r²SCAN+rVV10 run on tetragonal Si3Ge (210) [diamond structure (310)]/1:2 ordered perovskite Ba3MgNb2O9 (01-11) finished: work of separation = 1.45 J/m², shortest distance across = 1.68 Å, interface dipole = 1.17 eV
r²SCAN+rVV10 run on TiN (100)/MoS2 monolayer contact finished: unrelaxed work of separation = 0.733 J/m², spacing = 2.91 Å, work function of the contact = 2.90 eV, change of vacuum level on adding the sheet = 1.45 eV
r²SCAN+rVV10 run on orthorhombic ZrSi (010)/hexagonal InN (11-20) (remark: this method failed a lab check: work of separation) finished: work of separation = 2.03 J/m²
r²SCAN+rVV10 run on SnSe (100) [Pnma]/rhombohedral BaTiF6 (11-20) finished: work of separation = 0.232 J/m², shortest distance across = 3.15 Å, interface dipole = -0.108 eV
r²SCAN+rVV10 with HSE06 band edges run on cubic Rb2O (110)/cubic Si (111), coincidence cell 2 finished: valence offset (film less substrate) = -1.58 eV, conduction offset (film less substrate) = 0.0468 eV
r²SCAN+rVV10 with HSE06 band edges run on rhombohedral PdCoO2 (0001)/cubic PtP2 (100) interface (remark: this method failed a lab check: a barrier's change between two metals on one substrate) finished: electron barrier = 1.22 eV, hole barrier = 0.542 eV
r²SCAN+rVV10 with HSE06 band edges run on Pnna BiNbO4(010) on C2/c Nb2O5(100) finished: valence offset (film less substrate) = 0.682 eV, conduction offset (film less substrate) = 0.716 eV
r²SCAN+rVV10 with HSE06 band edges run on orthorhombic SrCO3 (101)/cubic ZrO2 (110) finished: valence offset (film less substrate) = -1.00 eV, conduction offset (film less substrate) = 0.403 eV
r²SCAN+rVV10 run on B2 NdCd (100)/fcc Ni (100) finished: work of separation = 3.45 J/m², shortest distance across = 2.59 Å, contact potential = -2.20 eV
r²SCAN+rVV10 with HSE06 band edges run on orthorhombic SrHfO3 (001)/cubic RbBr (110) finished: valence offset (film less substrate) = 0.792 eV, conduction offset (film less substrate) = 1.17 eV
r²SCAN+rVV10 run on rhombohedral PdCoO2 (0001)/α-CaF2 (111) (remark: this method failed a lab check: work of separation) finished: work of separation = 0.914 J/m²
r²SCAN+rVV10 run on tetragonal YSi2 (001)/cubic TaIr3 (100), coincidence cell 2 finished: work of separation = 5.02 J/m², shortest distance across = 2.27 Å, contact potential = -0.496 eV